First-principles data

Formula & Symmetry & Method & Electron band mass [m₀] \\
\hline
VHfBr₆ & P-31m, trigonal & rVV10 & 0.83 \\
ThBaRb₂S₄ & P2/m, monoclinic & r²SCAN & 0.75 \\
ordered HfGe₀.₅Si₀.₅O₄ & Cmm2, orthorhombic & GGA-PBEsol & 0.63 \\
SnSrBa & F-43m, cubic & HSE12 & 0.80 \\